[DFT-PBEsol] monoclinic GaIn3TeS3 (Pm, #6), +1% (001) biaxial strain: frequency of the lowest Γ-point optical mode (negative values denote imaginary frequencies) = 39.13 cm^-1
[DFT-HSE06] RbNaH2I4 (I222): frequency of the lowest Γ-point optical mode (negative values denote imaginary frequencies) = 27.09 cm^-1
[MACE-MPA-0 (machine-learned potential)] rhombohedral GaCdAsS (R3m, #160): frequency of the lowest Γ-point optical mode (negative values denote imaginary frequencies) = 51.28 cm^-1
[DFT-HSE06] trigonal Sn2Ni2ScLa (P-3m1, #164), at p = 1 GPa: frequency of the lowest Γ-point optical mode (negative values denote imaginary frequencies) = 94.02 cm^-1
[MACE-MPA-0 (machine-learned potential)] rhombohedral ZnCuIrCa (R3m, #160): frequency of the lowest Γ-point optical mode (negative values denote imaginary frequencies) = 70.07 cm^-1
[PET-OMat-S (machine-learned potential)] cubic SnSTe (F-43m, #216): frequency of the lowest Γ-point optical mode (negative values denote imaginary frequencies) = 49.24 cm^-1
[HISS] tetragonal GaInCu2S4 (I-4, #82), +1.8% [001]/[110] shear strain: frequency of the lowest Γ-point optical mode (negative values denote imaginary frequencies) = 78.52 cm^-1
[PET-OMat-S (machine-learned potential)] cubic AuPt6As (Fm-3m, #225), in the unit cell of Pt6AuSb: frequency of the lowest Γ-point optical mode (negative values denote imaginary frequencies) = -109.2 cm^-1